Within rev-vdW-DF2, CCCH2CC(O)O_ads on iridium (100) is found to have a shortest bond from adsorbate C to surface Ir of 2.03 Å, a shortest bond from adsorbate O to surface Ir of 2.09 Å, a longest C-C bond length within the adsorbate of 1.54 Å, a C-H bond length within the adsorbate of 1.10 Å and a longest C-O bond length within the adsorbate of 1.41 Å.